crystal	case	theory	remark	E(adsorbed products) − E(separated reactants) [eV]
clean Ru(0001) surface	reaction Hf(NEtMe)4 → Hf(NEtMe)3* + NEtMe* (Hf(NEtMe)4 = tetrakis(ethylmethylamido)hafnium) at a full inhibitor layer of ethanol (bound by EtOH → C2H5O* + ½ H2; 5.7 per nm²), 1.57 nm² of surface per supercell	rev-vdW-DF2//r2SCAN+rVV10	not checked against measurements; a product has no bond to the surface, and might desorb; includes a rearrangement of the surface; the inhibitors move aside, over an unknown barrier	-0.32